Calculated properties

At the LAK on r²SCAN geometries level, an In atom (bonded to 6 O; 3.23 Å from the defect) at an O vacancy holding one H (charge -1; as H on metal; the missing O was bonded to 2 Ga and 1 Zn; nearest metals In at 2.0 Å, In at 2.1 Å, In at 2.4 Å, Ga at 2.8 Å and Ga at 3.5 Å) in amorphous InGaZnO4 (a-InGaZnO4) (remark: such values missed their lab check, which had only other elements; a learned potential made the glass; it may ionize in a larger cell; metals trap two of the electrons, and in HSE06 such forms are almost never as stable as charge +1) shows a C_Q (e²qQ/h) of ¹¹⁵In of 168 MHz.
At the r²SCAN with semicore states level, an In atom (bonded to 5 O at 2.04 to 2.22 Å) in amorphous InGaO_x (In/Ga = 3/1) (defect-free, quenched sample 1) (remark: such values missed their lab check, which had only other elements; a learned potential made the glass) shows a C_Q (e²qQ/h) of ¹¹⁵In of -219 MHz.
At the LAK on r²SCAN geometries level, an In atom (bonded to 6 O at 2.13 to 2.58 Å) in amorphous InGaO_x (In/Ga = 1/1) (defect-free, quenched sample 2) (remark: such values missed their lab check, which had only other elements; a learned potential made the glass) shows a C_Q (e²qQ/h) of ¹¹⁵In of -170 MHz.
According to LAK on r²SCAN geometries, an In atom (bonded to 5 O; to 6 O without the defect; 2.62 Å from the defect) at an O vacancy holding one H (charge +1; as H on metal; the missing O was bonded to 4 In; nearest metals In at 1.8 Å, In at 2.6 Å, In at 2.6 Å, In at 3.6 Å and In at 3.6 Å) in amorphous In2O3 (a-In2O3) (remark: such values missed their lab check, which had only other elements; a learned potential made the glass; includes a lasting rearrangement of the glass) has a C_Q (e²qQ/h) of ¹¹⁵In of 298 MHz.
According to r²SCAN, an In atom (bonded to 5 O; 3.45 Å from the defect) at interstitial H (charge -1; as H on metal; nearest metals Ga at 1.6 Å, Zn at 1.9 Å, Zn at 2.3 Å, In at 3.0 Å and Zn at 3.2 Å) in amorphous In-Ga-Zn oxide (In:Ga:Zn = 1:1:2) (remark: such values missed their lab check, which had only other elements; a learned potential made the glass; usually not the lowest form at this charge; includes a lasting rearrangement of the glass) has a C_Q (e²qQ/h) of ¹¹⁵In of 201 MHz and a η_Q of 0.61.
According to LAK on r²SCAN geometries, an In atom (with a share of the trapped electrons; neighbours O at 2.09, 2.12, 2.19 and 2.53 Å; nearest metal In at 2.93 Å; 4.32 Å from the defect) at interstitial H (charge -1; as a hydroxyl; nearest metals Ga at 2.5 Å, Ga at 2.6 Å, In at 2.7 Å, In at 2.7 Å and In at 2.8 Å) in non-crystalline In–Ga–Zn oxide with [In]:[Ga]:[Zn] = 2:1:1 (remark: such values missed their lab check, which had only other elements; a learned potential made the glass; metals trap two of the electrons, and in HSE06 such forms are almost never as stable as charge +1; includes a lasting rearrangement of the glass) has a C_Q (e²qQ/h) of ¹¹⁵In of -238 MHz and a η_Q of 0.60.
According to HSE06 on r²SCAN geometries, an In atom (neighbours O at 2.05, 2.07, 2.13 and 2.14 Å; H at 2.00 Å; nearest metal In at 3.30 Å; 2.0 Å from the defect) at interstitial H (charge -1; as H on metal; nearest metals In at 2.0 Å, In at 2.0 Å, In at 2.3 Å, Zn at 3.0 Å and Zn at 3.0 Å) in non-crystalline In–Ga–Zn oxide with [In]:[Ga]:[Zn] = 4:2:3 (remark: such values missed their lab check, which had only other elements; a learned potential made the glass; usually not the lowest form at this charge; includes a lasting rearrangement of the glass) has a C_Q (e²qQ/h) of ¹¹⁵In of -235 MHz and a η_Q of 0.37.
According to LAK on r²SCAN geometries, an In atom (bonded to 5 O and 1 H; to 6 O without the defect; 2.12 Å from the defect) at an O vacancy holding one H (charge +1; as H on metal; the missing O was bonded to 3 In; nearest metals In at 2.1 Å, In at 2.2 Å, In at 2.3 Å, In at 3.5 Å and In at 3.8 Å) in non-crystalline In–Ga–Zn oxide with [In]:[Ga]:[Zn] = 10:1:1 (remark: such values missed their lab check, which had only other elements; a learned potential made the glass) has a C_Q (e²qQ/h) of ¹¹⁵In of -84 MHz.
According to r²SCAN with semicore states, an In atom (bonded to 6 O at 2.10 to 2.31 Å) in non-crystalline In–Ga–Zn oxide with [In]:[Ga]:[Zn] = 3:1:2 (defect-free, quenched sample 5) (remark: such values missed their lab check, which had only other elements; a learned potential made the glass) has a C_Q (e²qQ/h) of ¹¹⁵In of 233 MHz.